formula & space group & method & remark & formation energy from the elements [eV atom⁻¹] \\
\hline
NbV$_{2}$ & P6$_{3}$/mmc, No. 194 & MACE-MPA-0 (machine-learned potential) & - & -0.06 \\
Hf$_{5}$MnRh$_{4}$ & P4/mmm, No. 123 & GGA-PBEsol & - & -0.72 \\
TiAuCu$_{2}$ & Fm$\bar{3}$m, No. 225 & PET-OMat-S (machine-learned potential) & - & -0.19 \\
Ag2GeTe3 & Imm2 & DFT-LDA & doubtful: it includes the strain energy of another functional's geometry & 0.02 \\